Computed values

Q: What does rSCAN give for CsLiZnSe2 [I-4m2]?
A: The formation enthalpy is -1.26 eV per atom.

Q: What does optB88-vdW give for BaSr2CaSe3S [Pm]?
A: The formation enthalpy is -2.35 eV per atom.

Task: estimate the AM05 result for HgTa2O6 [Imm2].
Answer: formation enthalpy -2.30 eV per atom

Q: What does WC give for IrRuCu2Al4 [Cmm2] (remark: doubtful: it includes the strain energy of another functional's geometry)?
A: The formation enthalpy is -0.59 eV per atom.

Task: estimate the r2SCAN meta-GGA result for WPt2Al [P4/mmm].
Answer: formation enthalpy -0.55 eV per atom

Q: What does DFT-LDA give for titanium trialuminide [P63/mmc]?
A: The formation enthalpy is -0.35 eV per atom.
In the lab, TiAl3 (I4/mmm) shows a formation enthalpy of -145.2 kJ/mol (from fcc Al and alpha-Ti).

Task: estimate the r2SCAN+D3(BJ) result for HfPtSSe3 [Pm].
Answer: formation enthalpy -0.97 eV per atom

Task: estimate the DFT-LDA result for Co3Pt3Ni2 [Fmmm] (remark: doubtful: it includes the strain energy of another functional's geometry).
Answer: formation enthalpy 0.01 eV per atom

Task: estimate the DFT (PBEsol) result for HgZn3Se4 [R3m].
Answer: formation enthalpy -0.53 eV per atom

Q: What does r2SCAN+SOC give for CdSn2ZnTe4 [C2/m] (remark: doubtful: it includes the strain energy of another functional's geometry)?
A: The formation enthalpy is -0.27 eV per atom.

Task: estimate the r2SCAN meta-GGA result for Ba3NF3 [Pm-3m].
Answer: formation enthalpy -2.82 eV per atom

Task: estimate the mBEEF result for CoBiTe [Pmn21].
Answer: formation enthalpy -0.16 eV per atom

Task: estimate the vdW-DF3-opt1 result for CdSiF6 [R-3].
Answer: formation enthalpy -2.90 eV per atom

Task: estimate the rVV10 result for NbSe2Br2 [P-1].
Answer: formation enthalpy -0.90 eV per atom

Q: What does r2SCAN meta-GGA give for Sr2TiGeO6 [Fm-3m]?
A: The formation enthalpy is -2.98 eV per atom.

Q: What does rev-vdW-DF2 give for RuMo5Al2 [P-4m2] (remark: doubtful: it includes the strain energy of another functional's geometry)?
A: The formation enthalpy is -0.19 eV per atom.

Q: What does HSE06+D3(BJ) give for Zr2TiS2Se4 [C2/m] (remark: doubtful: it includes the strain energy of another functional's geometry)?
A: The formation enthalpy is -1.53 eV per atom.

Task: estimate the HSE06 hybrid DFT result for Cd3Mg3S2Se4 [P-3m1].
Answer: formation enthalpy -1.01 eV per atom

Task: estimate the PET-MAD-S 1.6 (machine-learned potential) result for TiRuCN [P-3m1].
Answer: formation enthalpy -0.34 eV per atom

Task: estimate the DFT (PBEsol) result for Zr3ScAg4 [I4mm].
Answer: formation enthalpy -0.18 eV per atom

Q: What does r2SCAN+D3(BJ)-ATM give for CuGaC4PN3 [R3m]?
A: The formation enthalpy is 0.45 eV per atom.

Task: estimate the HSE06 hybrid DFT result for Al4P2AsSb [P3m1].
Answer: formation enthalpy -0.53 eV per atom

Task: estimate the r2SCAN meta-GGA result for Cd6S5Se [P31m].
Answer: formation enthalpy -0.82 eV per atom

Task: estimate the PET-OMat-S (machine-learned potential) result for B2NP [Pmc21].
Answer: formation enthalpy -0.40 eV per atom